When the 193Ir nuclear gamma resonance (NGR) spectrum of Fe2IrTi (P4/mmm, no. 123) is calculated with DFT (r2SCAN), the Ir isomer shift relative to Ir metal is 1.43 mm/s.